Within PET-MAD-S 1.6 (machine-learned potential), Mo₃Nb₂Ta [Amm2] is found to have a volume of 16.8 A^3/atom.
S_F in SrCsF₃ [Pm3̄m] (1 in every 21 substituted) was studied in r²SCAN+D4 (remark: doubtful: it includes the strain energy of another functional's geometry), where its substitution energy E_sub equals 5.42 eV.
Cs2Na3LiAs2 [Pm] was studied in DD-r²SCANH, where its calculated largest energy gap near the Fermi level equals 1.391 eV and its calculated energy of the lowest unoccupied state relative to the highest occupied state equals 1.391 eV.
The (100) surface of Ag8In [I4/mmm] (4.3 Å film) was studied in r²SCAN+D3(BJ)-ATM, where its E_surf equals 1.23 J/m².
Within WC, BaSrAgB2S6 [Cm] is found to have a volume of 21.6 A^3/atom.
CdSb₂ [I4₁22] was studied in hybrid DFT (HSE06), where its calculated largest energy gap near the Fermi level equals 0.393 eV and its calculated energy of the lowest unoccupied state relative to the highest occupied state equals 0.393 eV.
Within vdW-DF-cx, Bi₅InAu₆ [R32] (remark: doubtful: it includes the strain energy of another functional's geometry) is found to have a formation energy of -0.06 eV/atom.
Within DFT (PBEsol), CuCs₂BrCl₆ [I4/mmm] is found to have a c33 of 33.24 GPa, a c44 of 4.52 GPa, an isotropic Poisson ratio (VRH) of 0.304, a longitudinal sound velocity vl (polycrystalline) of 2.649 km s⁻¹, a S-wave velocity of the polycrystalline material of 1.407 km s⁻¹ and a ΘD (elastic) of 152.2 K.
BaPbAl4S8 [P422] was studied in PET-MAD-S 1.6 (machine-learned potential), where its modulus of rigidity (Hill average) equals 22.34 GPa, its VRH-averaged elastic modulus E equals 56.02 GPa, its highest phonon frequency at q = 0 for the cell used in the calculation equals 518.3 cm⁻¹, its enthalpy of mixing ΔH_mix from the P4/nbm end members BaAl₂S₄ and PbAl₂S₄ equals 7.050 meV per atom, its isotropic Poisson ratio (VRH) equals 0.254 and its longitudinal sound velocity vl (polycrystalline) equals 4.448 km s⁻¹.
The (101̄0) facet of ZnRh₄Sc₃ [R3̄m] (6.4-Å-thick slab) was studied in AM05 (remark: doubtful: it includes the strain energy of another functional's geometry), where its E_surf equals 2.19 J/m².
Sr₂SiGeF₂ [Cm] was studied in DFT (r2SCAN), where its volume equals 20.5 A^3/atom.
Neutral V_Au in AuK₃Se₂ [R3̄c] (24-atom supercell) was studied in DFT (r2SCAN) (remark: doubtful: two programs disagree under PBEsol), where its maximum spin magnetic moment on a single atom equals 0.412 μB.
The (101̄0) facet of MoTa₅ [P3̄m1] (12.0-Å-thick slab) was studied in hybrid DFT (HSE06) (remark: doubtful: it includes the strain energy of another functional's geometry), where its E_surf equals 3.16 J/m².
The (1 1 0) facet of Hf₃Mg₅ [P4/mmm] (8.8-Å-thick slab) was studied in MS0, where its D(E) averaged from about 0.2 eV below to about 0.2 eV above EF equals 0.802 states/eV per atom.
The (1 0 1) facet of CaSr₈ [I4/mmm] (10.6-Å-thick slab) was studied in hybrid DFT (HSE06), where its electron work function equals 2.46 eV.
The (0 1 0) facet of TiZr₂N₂ [C2/m] (9.2-Å-thick slab) was studied in hybrid DFT (HSE06), where its D(E) averaged from about 0.2 eV below to about 0.2 eV above EF equals 0.308 states/eV per atom.